r²SCAN predicts that rubidium sodium osmium oxide (Rb2NaOsO6) [Cc, #9] has a computed minimum direct band gap of 1.39 eV.
HSE06 predicts that Li3OCl [Pm-3m] has a computed minimum direct band gap of 6.43 eV and a volumetric mass density of 2.11 g cm⁻³.
HSE06+D3 predicts that IrPSe [Pbca] has a computed minimum direct band gap of 2.44 eV, a computed energy gap including spin-orbit interaction of 2.27 eV, a volumetric mass density of 10.46 g cm⁻³ and a formation energy ΔEcp relative to the most competing phases of 46 meV atom⁻¹. Measurements on IrPSe (pyrite type, P213) find a density of 10.3 g/cm³ (298 K, ordered, X-ray density).
HSE06 predicts that calcium silver zinc phosphide (Ca2AgZn2P3) [P63/mmc, #194] has a computed minimum direct band gap of 0.31 eV.
r2SCAN+U predicts that lithium niobium vanadium oxide (Li2NbVO6) [C2, #5] (ISPIN = 1) has a computed minimum direct band gap of 2.92 eV.
HSE06+D3 gives lead hafnium selenide (Pb2HfSe4) [Pbam, #55] a computed minimum direct band gap of 1.46 eV, a volumetric mass density of 8.12 g cm⁻³ and a formation energy ΔEcp relative to the most competing phases of 49 meV atom⁻¹.
HSE06 gives LiInTiO4 [Imma] a computed minimum direct band gap of 4.34 eV.
HSE06 gives rubidium silver gold chloride (Rb2AgAuCl6) [C2/m, #12] a computed minimum direct band gap of 0.97 eV.
r²SCAN gives PTeO3F3 [P41, #76] a computed minimum direct band gap of 5.25 eV.
r2SCAN+U gives nickel palladium fluoride (NiPdF4) [P-421m, #113] a computed minimum direct band gap of 2.07 eV.
r2SCAN+U gives II-Nb2Ni4O9 a computed minimum direct band gap of 2.89 eV.
r2SCAN+U gives CrCO3 [P21/m, #11] a computed minimum direct band gap of 1.94 eV.
HSEsol gives NaAg3Te2 [P-3m1] a computed minimum direct band gap of 2.20 eV, a volumetric mass density of 5.34 g cm⁻³ and a formation energy ΔEcp relative to the most competing phases of 121 meV atom⁻¹.
HSE06 gives potassium ruthenium fluoride (K2RuF6) [C2/m, #12] a computed minimum direct band gap of 2.54 eV.
HSE06 predicts that rubidium potassium oxide (RbK3O2) [P4/nmm, #129] has a computed minimum direct band gap of 3.03 eV.
r2SCAN+rVV10 predicts that rubidium titanium oxide (Rb2Ti2O5) [C2/m, #12] has a computed minimum direct band gap of 3.89 eV.